First-principles data

crystal & case & functional & remark & intrinsic-atomic-orbital (IAO) charge of O (ground state) [e] \\
\hline
HfO$_{2}$/SiO$_{2}$ dielectric stack on the (001) surface of Si$_{0.5}$Ge$_{0.5}$ constrained in plane to the Si lattice constant & O atom (bonded to 1 Si at 1.71 Å and 3 Hf at 2.26 to 2.33 Å; 2.0 Å into the amorphous HfO2 from the SiO2/HfO2 interface nearest the channel's upper face) in a stack & HSE06 hybrid DFT & one small model of the interface; the alloy is an ordered stand-in & -0.85 \\
bilayer model 2 of a-SiO$_{2}$ on top of a-InGaZnO$_{4}$ & O atom (bonded to 3 Si at 1.77 to 1.78 Å; 2.0 Å from the defect's centre; 5.9 Å into the amorphous SiO2 from the interface) at an O vacancy (charge +2; 5.7 Å into the amorphous SiO2 from the interface) in a stack & HSE06 hybrid DFT & one small model of the interface; atoms move off their sites & -0.85 \\
HfO$_{2}$ on Si(001) with an interfacial SiO$_{2}$ layer & O atom (bonded to 1 Si at 1.59 Å and 2 Hf at 2.08 to 2.30 Å; 5.9 Å from the defect's centre; 0.1 Å into the amorphous HfO2 from the SiO2/HfO2 interface nearest the channel's upper face) at an O vacancy (charge +2; 0.9 Å into the amorphous SiO2 from the SiO2/HfO2 interface nearest the channel's upper face) in a stack & HSE06 hybrid DFT & one small model of the interface; includes a wider rearrangement of the stack; atoms move off their sites; a lower structure may be missing & -0.86 \\
SiO$_{2}$/Si$_{0.5}$Ge$_{0.5}$(001) strained to Si & O atom (bonded to 2 Si at 1.64 to 1.65 Å with an angle of 134°; 2.5 Å from the defect's centre; 2.1 Å into the amorphous SiO2 from the interface) at an O vacancy (charge 0; 0.7 Å into the amorphous SiO2 from the interface) in a stack & HSE06 hybrid DFT & one small model of the interface; the alloy is an ordered stand-in & -0.91 \\
amorphous Al2O3 on amorphous InGaZnO4 & O atom (bonded to 1 H at 0.96 Å, 1 Ga at 2.17 Å, 1 Zn at 2.19 Å and 1 In at 2.28 Å; bonded to the added H; 1.0 Å into the amorphous InGaZnO4 from the interface) at an O vacancy with added H and F (charge +2; 0.1 Å into the amorphous Al2O3 from the interface) in a stack & HSE06 hybrid DFT & one small model of the interface; includes a wider rearrangement of the stack & -0.81 \\
amorphous HfO$_{2}$/amorphous InGaZnO$_{4}$ heterostructure & O atom (bonded to 1 O at 1.30 Å and 2 Hf at 2.39 to 2.72 Å; bonded to the added O; 3.2 Å into the amorphous HfO2 from the interface) at interstitial O (charge +1; spin moment 1 μB; 4.2 Å into the amorphous HfO2 from the interface) in a stack & HSE06 hybrid DFT & one small model of the interface; includes a wider rearrangement of the stack; atoms move off their sites & -0.18 \\
amorphous ZrO$_{2}$/amorphous Al$_{2}$O$_{3}$ heterostructure & O atom (bonded to 3 Al at 1.77 to 1.83 Å; 1.9 Å from the defect's centre; 3.2 Å into the amorphous Al2O3 from the interface) at an O vacancy (charge +2; 4.2 Å into the amorphous Al2O3 from the interface) in a stack & HSE06 hybrid DFT & one small model of the interface; includes a wider rearrangement of the stack & -0.90 \\
amorphous HfO$_{2}$/amorphous InGa$_{3}$Zn$_{2}$O$_{8}$ heterostructure & O atom (bonded to 3 Hf at 2.02 to 2.29 Å; 2.1 Å from the defect's centre; 5.6 Å into the amorphous HfO2 from the other interface) at an O vacancy (charge +2; 5.8 Å into the amorphous HfO2 from the interface) in a stack & HSE06 hybrid DFT & one small model of the interface & -0.79 \\
amorphous HfO$_{2}$/amorphous InGaZn$_{4}$O$_{7}$ heterostructure & O atom (bonded to 1 Ga at 1.89 Å, 2 Zn at 2.00 to 2.02 Å and 1 Hf at 2.32 Å; 2.8 Å from the defect's centre; 0.6 Å into the amorphous InGaZn4O7 from the interface) at an O vacancy with 2 N in place of 2 O beside it (charge 0; 1.1 Å into the amorphous InGaZn4O7 from the interface) in a stack & HSE06 hybrid DFT & one small model of the interface; includes a wider rearrangement of the stack & -1.08 \\
amorphous Al$_{2}$O$_{3}$/amorphous In$_{3}$GaZn$_{2}$O$_{8}$ heterostructure & O atom (bonded to 1 Ti at 1.74 Å, 1 Al at 1.97 Å and 1 In at 2.44 Å; bonded to the added Ti; 0.7 Å into the amorphous In3GaZn2O8 from the interface) at Ti on In's site with added H (charge +2; 1.9 Å into the amorphous In3GaZn2O8 from the interface) in a stack & HSE06 hybrid DFT & one small model of the interface & -0.70 \\
(100)-oriented orthorhombic Hf$_{0.5}$Zr$_{0.5}$O$_{2}$ on amorphous SiO$_{2}$ & O atom (bonded to 2 Zr at 2.11 to 2.24 Å and 2 Hf at 2.15 to 2.17 Å; 2.5 Å from the defect's centre; 5.2 Å into the orthorhombic Hf0.5Zr0.5O2 from the interface) at an O vacancy (charge -2; 4.5 Å into the orthorhombic Hf0.5Zr0.5O2 from the interface) in a stack & HSE06 hybrid DFT & one small model of the interface; the alloy is an ordered stand-in & -0.77 \\